DFT results

When monoclinic K$_{2}$AlGaS$_{4}$ in C2 is calculated with GGA-PBEsol (remark: without LO-TO splitting), the highest zone-center phonon is 484 cm⁻¹.